MgCu2-type YFe₂ was studied in r²SCAN+rVV10, where its spin moment of Y equals 0.55 μB and its spin moment of Fe equals 2.56 μB. Measurements on YFe2 (Fd-3m) find an ordered moment of 1.77 μB (MgCu2 type, for Fe).